Calculated properties

| Crystal | System | Method | Remark | Result |
|---|---|---|---|---|
| substitutional Zr at a lattice site 0.7 Å below the stepped Mo(321) surface | - | rev-vdW-DF2 | this method missed its lab check on pure metals | E_sub (Zr replacing Mo, solid Zr and Mo as references) -1.06 eV; energy of segregation from the corresponding site 4.0 Å deep to this site (negative if favorable) -0.85 eV |
| substitutional S at the Ti site 3.8 Å below the Si/Ti-terminated Ti₅Si₃(0001) surface | - | r2SCAN+rVV10 on rescaled rev-vdW-DF2 geometries | the same calculation in rev-vdW-DF2 missed its lab check on pure metals; the slab may have a lower magnetic state | formation energy of substitutional S on the Ti site relative to H₂S(g) − H₂(g) and Ti(s) 2.75 eV |
| amorphous W₃₉Si₂₃N₃₈ with one W atom replaced by Bi | site average | DFT-r2SCAN | not checked against measurements; a learned potential made the glass | substitution energy with bulk Bi and bulk W as reference states 2.80 eV |
| H replacing one Si atom at a depth of 0.6 Å in Ni-terminated δ-Ni₂Si(100) | b<a<c, H to one side of the vacancy, vacancy creation included | RPBE on rescaled rev-vdW-DF2 geometries | the same calculation in rev-vdW-DF2 missed its lab check on pure metals; the clean slab may be magnetic | energy to substitute H for Si, with H from ½ H₂(g) and Si returned to Si(s) 2.15 eV |
| substitutional Sc on one Si site 0.5 Å below the Si-terminated (112) surface of tetragonal MoSi₂ | Sc displaced from the lattice site after relaxation | rev-vdW-DF2 | this method missed its lab check on pure metals | E_sub (Sc replacing Si, solid Sc and Si as references) -0.81 eV; energy of segregation from the corresponding site 4.4 Å deep to this site (negative if favorable) -1.60 eV |
| amorphous Ti₃₅Al₁₅N₅₀ with one Ti atom replaced by Au | site average | RPBE on r2SCAN geometries | not checked against measurements; a learned potential made the glass | substitution energy with bulk Au and bulk Ti as reference states 3.59 eV |
| Hf on Ta's site in amorphous Ta40W35Si25 | mean over sites | PBEsol on r2SCAN geometries | not checked against measurements; a learned potential made the glass; only 2 sites gave a value | substitution energy with bulk Hf and bulk Ta as reference states -0.10 eV |
| Ni substituted for one Si atom 0.3 Å below the Si-terminated C49-TiSi₂(021) surface | a<c<b cell choice | rev-vdW-DF2 | this method missed its lab check on pure metals; the real surface would probably be partly covered by its own adatoms | substitution energy relative to bulk Si and ferromagnetic bulk Ni 0.32 eV; energy of segregation from the corresponding site 5.1 Å deep to this site (negative if favorable) 0.15 eV |